Simulation summary

r2SCAN molecular dynamics run on Si(100)-(2×1), with one H on each dimer atom, then modified (H replaced by F: 3.4 per nm²), recoil ejection of SiF from the surface, kick along the outward normal to the group SiF as a whole, which has 3 Si-Si bonds to the surface and whose Si lies 1.51 Å below the highest atom, 1.18 nm² cell at 0 K, one trajectory after a recoil of 8.689 eV finished: magnetic moment summed over the atomic spheres of the SiF at 101.8 fs = 0.00 μ_B, magnetic moment summed over the atomic spheres of the SiF at 128.8 fs = 0.22 μ_B, magnetic moment summed over the atomic spheres of the SiF at 160.3 fs = 0.27 μ_B